Al4LaY [F-43m] by DFT-r2SCAN → cell volume per atom 21 Å³/atom
RuGe [Pnma] by DFT-HSE06 → cell volume per atom 14 Å³/atom